Si(100)-(2×1):Cl with one Cl per dimer Si atom, one impact of a neutral 75 eV Ar atom, incidence normal to the surface, impact site 0.1 Å from the uppermost Si atom, passing 0.75 Å from Cl sitting 1.9 Å above the top and 0.10 Å from Si sitting at the top, target at 0 K, depths relative to the host's topmost atom, positive down by r2SCAN molecular dynamics (remark: one trajectory, not a mean) → kinetic energy of the projectile (at 0.7 fs) 75.01 eV, kinetic energy of the projectile (at 4.1 fs) 74.93 eV, kinetic energy of the projectile (at 7.5 fs) 73.90 eV, kinetic energy of the projectile (at 11 fs) 67.54 eV, kinetic energy of the projectile (at 14.8 fs) 47.07 eV, kinetic energy of the projectile (at 15.7 fs) 41.59 eV
the aqueous cleavage of the Si-N bond of SiF2-NH in the ring SiF2NH(SiH2NH)3 (a cluster model of silicon nitride) by HF with H3O⁺, 3 further explicit waters, etchant at 1 mol/L, its parts already together, an alternative to the lowest path found, associative path by PBE0-D3(BJ)/SMD//B3LYP-D4 (remark: this method missed its lab check; ωB97M-V's Si-N barriers are far below those from measured etch rates) → Gibbs energy barrier at 25 °C (largest rise from the reactants or any minimum reached first) 49.3 kJ/mol
ZrB2 (P6/mmm, no. 191), Rh impurity, chemical potentials bounded by the elemental phases or spontaneous vacancy formation, competing compounds not considered by r²SCAN (remark: not checked against measurements; may not be converged with the cell's size; this route is in doubt) → equilibrium activation energy of diffusion as an interstitial, from its most stable site (Zr-rich) 7.83 eV, equilibrium activation energy of diffusion as an interstitial, from its most stable site (B-rich) 8.77 eV
amorphous In-Ga oxide (In:Ga = 2:1), In atom (bonded to 7 O; to 6 O without the defect; 3.81 Å from the defect) at interstitial H (charge +1; as a hydroxyl; nearest metals Ga at 2.5 Å, In at 2.7 Å, In at 2.8 Å, Ga at 3.1 Å and In at 3.1 Å) by r²SCAN (remark: not checked against measurements; a learned potential made the glass; includes a lasting rearrangement of the glass; without the cell's charged background, about 0.2 eV higher per unit of positive charge; with the core hole its sign may differ) → initial-state In 1s binding-energy shift (relative to its element's mean in the defect-free film) -0.01 eV, initial-state In 1s binding-energy shift (relative to the same atom without the defect) 0.10 eV
H interstitial adjacent to the In-terminated InAs(001)/Al2O3 interface, 0.9 Å into the amorphous Al2O3 from interface 2, the lower cation-terminated (001) face of InAs against Al2O3, bonded to 1 O at charge +1, bonded to 1 Al at charge -1 by HISS (remark: one site in one model; one charge is only metastable; includes a wider rearrangement of the stack; not converged with the cell's size; its depth differs with its charge; the same calculation in HSE06 missed its lab check) → transition level above valence band of InAs (+1/-1) 1.83 eV
Ge, substitutional C dopant paired with a H interstitial, at the measured lattice, charge 0, spin 1/2, about C3v symmetry, nucleus: Ge with 4 Ge at 2.43 to 2.45 Å, 3.78 Å from the atom with the most spin, mean of 3 alike by HSE (remark: the isotropic part lacks core polarization) → principal ⁷³Ge hyperfine value (smallest in size) -14.7 MHz, principal ⁷³Ge hyperfine value (middle in size) -15.3 MHz, principal ⁷³Ge hyperfine value (largest in size) -20.1 MHz
clean (010)-oriented NiSi surface (Pnma convention, b shorter than a and c), I atom (bonded to Ti, and to 2 Ni of the surface) of intact adsorbed TiI4, adsorbed at a surface density of 0.89 × 10¹⁴ per cm² by r2SCAN on r2SCAN+rVV10 geometries (remark: the thin slab distorts; the surface is metastable, as it has a lower form; partly dissociated, with a bond stretched by over 18%; at best metastable, as a reacted form is lower) → Bader charge of I (ground state) -0.31 e, Bader charge of I (with the core hole, counting its charge) 0.02 e, adsorbate's gain of Bader electrons with the core hole (which overstates the charge transfer) 0.77
TaTiN2 (I41/amd, no. 141), V_N–H complex, H adjacent to 3 Ti and 3 Ta by r²SCAN (remark: the real crystal is probably full of vacancies, unlike this ideal one) → Bader charge of H -0.77 e, Bader volume of H 4.6 Å³
hydroxylated monoclinic HfO2(-111), with 2.3 terminal OH and 2.3 bridging OH per nm², C atom (bonded to N and 3 C; one of 2 alike) of intact adsorbed Mo(NtBu)2(NMe2)2, coverage 0.57 per nm² by r2SCAN ΔSCF on r2SCAN+rVV10 geometries (remark: not checked against measurements) → core-level C 1s binding-energy shift (relative to C bonded to N and 3 C in gaseous Mo(NtBu)2(NMe2)2) -0.05 eV, initial-state part of the C 1s shift (relative to C bonded to N and 3 C in gaseous Mo(NtBu)2(NMe2)2) 0.75 eV, final-state (screening) part of the C 1s shift (relative to C bonded to N and 3 C in gaseous Mo(NtBu)2(NMe2)2) -0.80 eV
product complex of the gas-phase abstraction Rh(EtCp)(CO)2 + O → Rh(cyclo[C(CHCH3)CHCHCHCH])(CO)2 + OH, multiplicity = 3 by r2SCAN-D4//ωB97X-D3(BJ) (remark: not checked against measurements) → enthalpy at 298 K relative to the separated reactants -171.3 kJ/mol
hydroxylated w-ZnO(0001) with a bridging OH coverage of 5.6 nm⁻², O atom (in OH; bonded to H, and to 3 Zn of the surface) of reacted HCOOH (split into OH (on Zn) and CHO (on O and Zn)), adsorbed at a surface density of 0.92 × 10¹⁴ per cm² by HSE06 ΔSCF on r2SCAN+rVV10 geometries (remark: not checked against measurements; the slab has an unscreened polarization field; other products may be lower) → core-level O 1s binding-energy shift (relative to O bonded to H and C in gaseous HCOOH) -6.35 eV
amorphous Ga2O3, O atom (bonded to 3 Ga; 2.89 Å from the defect) at interstitial H (charge -1; as H on metal; nearest metals Ga at 1.5 Å, Ga at 2.6 Å, Ga at 2.6 Å, Ga at 2.7 Å and Ga at 3.4 Å) by HSE06 on r2SCAN geometries (remark: such values missed their lab check; a learned potential made the glass; usually not the lowest form at this charge) → quadrupole coupling C_Q of ¹⁷O 5.94 MHz
ordered In0.5Al0.5P (P-4m2, no. 115), Ta-on-In substitution by DD-RSH-CAM → zero phonon line (hole capture at charge 0) 1.21 eV, relaxation energy (hole capture at charge 0) 0.15 eV, mean phonon energy (hole capture at charge 0) 37 meV, lower bound on the Huang Rhys factor (hole capture at charge 0) 3.9, classical barrier to nonradiative capture (hole capture at charge 0) 1.97 eV, emission peak if radiative (hole capture at charge 0) 1.07 eV
ligand redistribution SiHCl3(g) + SiF4(g) → SiCl3F(g) + SiHF3(g) by CCSD(T)//ωB97X-D3(BJ) (remark: not checked against measurements) → activation enthalpy at 298 K (from separated reactants, singlet path) 202.3 kJ/mol
ScAl3 (Pm-3m, no. 221), silver atoms randomly occupying aluminum lattice sites, concentration 16% on the aluminum sublattice, 12.0 per 100 sites overall by GGA-PBEsol → density 4.01 g/cm³, volume change from the perfect crystal with as many sites (uncertain by 0.5 points or more) 0.8 %
cubic In2O3, Ir-on-In substitution, charge +2, spin 1, on the In site with 6 O at a mean 2.18 Å, about Ci symmetry, nucleus: O with 1 Ir at 1.91 Å and 3 In at 2.27 to 2.40 Å, 1.91 Å from the atom with the most spin, mean of 2 alike by r2SCAN on HSE06 geometries (remark: in a test radical the isotropic part was over 25% off the all-electron value) → isotropic ¹⁷O hyperfine coupling a -15.2 MHz, axial ¹⁷O hyperfine coupling b (A∥ = a + 2b) 9.09 MHz